hybrid DFT (HSE06) run on ordered RbTa0.5Nb0.5S3 [Imm2, orthorhombic] (remark: doubtful: it includes the strain energy of another functional's geometry) finished: energy of mixing from RbNbS3 and RbTaS3 in the Amm2 structure = -58.21 meV/atom